Simulation summary

Formula & System & Theory & Relative energy vs. the R3m polymorph [meV atom⁻¹] \\
\hline
4H-SiC & P63mc configuration 1 prior to optimization & GFN1-xTB (tight binding) & 4.22 \\